Calculated properties

LiAl2B6 (space group P6/mmm) was studied in SCAN, where its density of states within about 0.2 eV of the Fermi energy equals 0.144 states/eV per atom.